Rb2VF2Cl4 in C2/m, S substituting for Cl (site 1 of 2), 1 in 16 by r²SCAN -> net spin magnetic moment per cell 3 μB, maximum local spin moment 0.799 μB
BaRuPtO6 in P312, neutral Cu_i defect, supercell of 27 atoms by HSE -> net spin magnetic moment per cell 9 μB, maximum local spin moment 1.710 μB
K2VFCl4 in P4/mmm, neutral v_V defect, supercell of 32 atoms by r²SCAN -> net spin magnetic moment per cell 3.035 μB, maximum local spin moment 0.926 μB
Ge2N2O in Cmc21, Re_Ge defect, dopant: Re, 12.5% by r²SCAN -> net spin magnetic moment per cell 1 μB, maximum local spin moment 0.448 μB
Fr2ScInCl6 in Fm-3m, neutral Fr_i defect, supercell of 30 atoms by r²SCAN -> net spin magnetic moment per cell 0.998 μB, maximum local spin moment 0.431 μB
GaAl4P4As in R3m, neutral Ga-on-As antisite, 70-atom cell by r2SCAN+D3(BJ)-ATM -> net spin magnetic moment per cell 2 μB, maximum local spin moment 0.216 μB
rhombohedral indium(II) selenide, W_In defect (site 2 of 2), 1 of 14 replaced by LDA (remark: doubtful: the moment doesn't fit the electron count, so bands are partly filled on this k-mesh) -> net spin magnetic moment per cell 1.25 μB, maximum local spin moment 0.702 μB
Fr2AsCl5 in I4mm, neutral Fr vacancy, 32-atom cell by r²SCAN -> net spin magnetic moment per cell 0.949 μB, maximum local spin moment 0.082 μB
CaIn2PbBr6 in R3, neutral In vacancy (site 1 of 2), 30-atom cell by GGA-PBEsol -> net spin magnetic moment per cell 1 μB, maximum local spin moment 0.328 μB
Zn2CrAl3O8 in R-3m, neutral Al_Zn defect, supercell of 28 atoms by LDA -> net spin magnetic moment per cell 6.907 μB, maximum local spin moment 3.503 μB
BaMo2F8 in Immm, neutral Cu_i defect, supercell of 33 atoms by GGA-PBEsol (remark: not the ground state) -> net spin magnetic moment per cell 19 μB, maximum local spin moment 2.162 μB
Li2ClBr in P-4m2, neutral Cl vacancy, 32-atom cell by GGA-PBEsol -> net spin magnetic moment per cell 0.999 μB, maximum local spin moment 0.014 μB
HfCrAlC in P-6m2, neutral Al_i defect, supercell of 32 atoms by HISS (remark: doubtful) -> net spin magnetic moment per cell 18.02 μB
KLiCd3O4 in Cm, P_O defect (site 1 of 4), 1 of 12 replaced by r²SCAN -> net spin magnetic moment per cell 1 μB, maximum local spin moment 0.435 μB
karrooite (magnesium dititanate), As_Mg defect, 1 of 6 replaced by r2SCAN+D3(BJ)-ATM -> net spin magnetic moment per cell 1 μB, maximum local spin moment 0.156 μB
CmO2 in Fm-3m, Y substituting for Cm, 1 in 8 by HSE -> net spin magnetic moment per cell 41 μB, maximum local spin moment 5.759 μB
inverse spinel copper(II) gallate in Imma, Si_Ga defect (4-fold site), 1 of 8 replaced by r²SCAN -> net spin magnetic moment per cell 3 μB, maximum local spin moment 0.607 μB
chalcopyrite CuInSe2 in I-42d, Ni substituting for Cu, 1 in 8 by r²SCAN -> net spin magnetic moment per cell 1.074 μB, maximum local spin moment 0.842 μB
MgZn7S7Se in P3m1, neutral V_Zn defect (site 2 of 7), supercell of 48 atoms by GGA-PBEsol (remark: doubtful: the moment doesn't fit the electron count, so bands are partly filled on this k-mesh) -> net spin magnetic moment per cell 0.620 μB, maximum local spin moment 0.096 μB
Na5NpO6 in C2/m, F_O defect (site 1 of 2), 1 of 18 replaced by r²SCAN -> net spin magnetic moment per cell 1 μB, maximum local spin moment 0.974 μB
indium orthovanadate in Pnc2, neutral v_V defect, supercell of 24 atoms by GGA-PBEsol -> net spin magnetic moment per cell 5 μB, maximum local spin moment 0.756 μB
CaMgSbI, Bi substituting for Ca in a sheet, 1 in 8 by r²SCAN (remark: doubtful: the moment doesn't fit the electron count, so bands are partly filled on this k-mesh) -> net spin magnetic moment per cell 0.556 μB, maximum local spin moment 0.221 μB
ilmenite-type zinc metasilicate, Fe_Si defect, 1 of 8 replaced by vdW-DF-cx -> net spin magnetic moment per cell 2 μB, maximum local spin moment 1.684 μB
calcium metagermanate wollastonite, Cu_Ge defect (site 2 of 3), 1 of 6 replaced by BEEF-vdW -> net spin magnetic moment per cell 3 μB, maximum local spin moment 0.985 μB
Zn3AsCl3 in Pm, Sn substituting for As, 1 in 4 by r2SCAN+D3(BJ) -> net spin magnetic moment per cell 0.926 μB, maximum local spin moment 0.141 μB
gamma-tungstia, Cd_W defect (site 2 of 2), 1 of 8 replaced by r²SCAN (remark: doubtful) -> net spin magnetic moment per cell 4 μB
In2Al6P5As3 in P3m1, neutral P vacancy (site 3 of 5), 48-atom cell by r²SCAN (remark: doubtful: the moment doesn't fit the electron count, so bands are partly filled on this k-mesh) -> net spin magnetic moment per cell 0.877 μB, maximum local spin moment 0.087 μB
AlBiO4 in Cmmm, neutral antisite aluminum on the bismuth sublattice, simulation box of 24 atoms by rMS-RPBEl -> net spin magnetic moment per cell 1.94 μB, maximum local spin moment 0.623 μB
MgTa3Fe8 in P3m1, neutral V_Ta defect (next to 12 Fe, 3 Mg and 1 Ta), supercell of 36 atoms by GGA-PBEsol (remark: doubtful: the cells may be in different spin or electronic states, so their differences needn't come from the stated change) -> net spin magnetic moment per cell 16.21 μB
Cd2HgZn2Se5 in R3m, Sb substituting for Se (next to 3 Cd and 1 Zn), 1 in 20 by GGA-PBEsol (remark: doubtful: the moment doesn't fit the electron count, so bands are partly filled on this k-mesh) -> net spin magnetic moment per cell 0.630 μB, maximum local spin moment 0.147 μB
Mg2InSbN4 in Pmn21, Ag_Mg defect, 1 of 16 replaced by MS-PBEl -> net spin magnetic moment per cell 0.999 μB, maximum local spin moment 0.273 μB
ordered MoS1.5Te0.5 in Pmc21, neutral Mo_Te defect, supercell of 24 atoms by r2SCAN+rVV10 -> net spin magnetic moment per cell 2 μB, maximum local spin moment 1.989 μB